When V_O + F near the Al2O3/In0.5Ga0.5As(110) interface (0.3 Å deep in amorphous Al2O3, taking interface 1, its contact with the top (110) face of In0.5Ga0.5As, as the origin) is calculated with HSE06 (remark: one site in one model; includes a wider rearrangement of the stack; not checked against measurements), the passivation reaction energy relative to F2 molecules, with the Fermi level at In0.5Ga0.5As midgap (negative if exothermic) is -3.47 eV and the ΔE_pass for HF → 1/2 H2 passivation (exothermic < 0), E_F at midgap of In0.5Ga0.5As is -0.57 eV.